Simulation summary

With PBEsol, we obtain for the (001) Fe3Pt2 surface [I4/mmm, tetragonal] (film 9.2 angstroms in thickness) a DOS within ~0.2 eV of E_F of 0.962 states/eV per atom, a degree of spin polarisation around E_F of -60.48 % and a largest single-site spin moment (m_max) of 2.966 μ_B.

Calculations on the (010) surface of Ca2Pt2GaSn3 [Cm] (10.9 Å film) with HSE06 yield a DOS within ~0.2 eV of E_F of 0.271 states/eV per atom.

Calculations on the (001) HfTiBi surface [Pnma, orthorhombic] (film 9.1 angstroms in thickness) with PBEsol yield a DOS within ~0.2 eV of E_F of 1.046 states/eV per atom.

Calculations on the (10-10) Zr2Ga surface [P6_3/mmc, hexagonal] (film 12.5 angstroms in thickness) with PBEsol yield a DOS within ~0.2 eV of E_F of 1.185 states/eV per atom.

Calculations on the (100) Mg5La2Sc surface [I4/mmm, tetragonal] (film 12.5 angstroms in thickness) with r2SCAN (remark: doubtful: the cell's symmetry or starting geometry may have kept it from a lower structure) yield a DOS within ~0.2 eV of E_F of 0.964 states/eV per atom.

With PBEsol, we obtain for the (110) CaY2Pd surface [P4/mmm, tetragonal] (film 5.0 angstroms in thickness) a DOS within ~0.2 eV of E_F of 1.078 states/eV per atom.

With r2SCAN, we obtain for the (001) Sc2ZnN surface [Cmcm, orthorhombic] (film 4.4 angstroms in thickness) a DOS within ~0.2 eV of E_F of 0.903 states/eV per atom.

Calculations on the (010) V6Mo2Mn surface [C2/m, monoclinic] (film 4.3 angstroms in thickness) with WC yield a DOS within ~0.2 eV of E_F of 1.595 states/eV per atom.

Calculations on the (100) SrCo2Ga2 surface [P4/nmm, tetragonal] (film 8.3 angstroms in thickness) with optB88-vdW yield a DOS within ~0.2 eV of E_F of 0.826 states/eV per atom, a degree of spin polarisation around E_F of -41.49 % and a largest single-site spin moment (m_max) of 1.094 μ_B.

Calculations on the (10-10) ScOsGe surface [P-62m, hexagonal] (film 12.0 angstroms in thickness) with PBEsol yield a DOS within ~0.2 eV of E_F of 0.508 states/eV per atom.

Calculations on the (0001) C40 tantalum digermanide surface [P6_422, hexagonal] (film 9.0 angstroms in thickness) with r2SCAN yield a DOS within ~0.2 eV of E_F of 0.504 states/eV per atom.

Calculations on the (100) TaPd3 surface [P2_1/m, monoclinic] (film 9.5 angstroms in thickness) with PBEsol yield a DOS within ~0.2 eV of E_F of 0.603 states/eV per atom.

With PBEsol, we obtain for the (100) Ni3Cu surface [Imm2, orthorhombic] (film 7.4 angstroms in thickness) a DOS within ~0.2 eV of E_F of 1.385 states/eV per atom, a degree of spin polarisation around E_F of -78.37 % and a largest single-site spin moment (m_max) of 0.707 μ_B.

Calculations on the (110) LaCoPdSb2 surface [P4/nmm, tetragonal] (film 9.0 angstroms in thickness) with HSE06 yield a DOS within ~0.2 eV of E_F of 0.440 states/eV per atom.

With r2SCAN+SOC, we obtain for the (11-20) surface of SrCaPtAl [R3m] (12.9 Å film) a DOS within ~0.2 eV of E_F of 0.747 states/eV per atom.

With r2SCAN+D3(BJ)-ATM+SOC, we obtain for the (100) surface of Ti3Ta [Imm2] (4.2 Å film) a DOS within ~0.2 eV of E_F of 1.213 states/eV per atom.

With BLYP, we obtain for a (100) film of Fe2CoPdNi2 (about 11 Å thick (on the ordered crystal's own axes), with Au for the outermost Ni) a DOS within ~0.2 eV of E_F of 0.852 states/eV per atom, a degree of spin polarisation around E_F of -62.52 % and a largest single-site spin moment (m_max) of 3.086 μ_B.

With PBEsol, we obtain for the (110) Pt2Ni5Ga2 surface [C2/m, monoclinic] (film 10.1 angstroms in thickness) a DOS within ~0.2 eV of E_F of 1.344 states/eV per atom.

With r2SCAN, we obtain for a (10-10)-oriented film of Ti3Nb3GeSi2 (about 12 Å thick, orientation given in the ordered crystal's axes, with platinum in place of the outermost silicon) a DOS within ~0.2 eV of E_F of 0.796 states/eV per atom.

With HSE06, we obtain for the (100) BaPt2Al2 surface [P4/nmm, tetragonal] (film 4.4 angstroms in thickness) a DOS within ~0.2 eV of E_F of 0.323 states/eV per atom.

With r2SCAN, we obtain for a (10-11)-oriented film of Y4Rh2Au (around 12 Å in thickness, indices relative to the ordered structure's axes) a DOS within ~0.2 eV of E_F of 0.743 states/eV per atom.

Calculations on WRu2Zn [Fm-3m, cubic] with PBEsol yield a DOS within ~0.2 eV of E_F of 0.159 states/eV per atom and a mean Fermi velocity ⟨v_F⟩ of 4.982 10⁵ m/s.

Calculations on the (101) Ba2Cu3BiO6 surface [P4/mmm, tetragonal] (film 11.0 angstroms in thickness) with r2SCAN+rVV10 yield a DOS within ~0.2 eV of E_F of 0.371 states/eV per atom.

With r2SCAN, we obtain for the (110) CoNiSi surface [Pnma, orthorhombic] (film 7.3 angstroms in thickness) a DOS within ~0.2 eV of E_F of 0.496 states/eV per atom, a degree of spin polarisation around E_F of -15.57 % and a largest single-site spin moment (m_max) of 1.543 μ_B.